Simulation summary

With DFT (r2SCAN), we obtain for an O atom (bonded to 3 In and 1 Zn; 3.04 Å from the defect) at an O vacancy holding one H (charge +1; as H on metal; the missing O was bonded to 1 In, 1 Ga and 1 Zn; nearest metals Ga at 1.8 Å, Zn at 2.1 Å, In at 2.4 Å, Zn at 3.0 Å and Ga at 3.5 Å) in am-InGaZnO4 (remark: such values missed their lab check; a learned potential made the glass; includes a lasting rearrangement of the glass) a C_Q(¹⁷O) of -3.37 MHz and an asymmetry parameter of the nuclear quadrupole interaction of 0.52.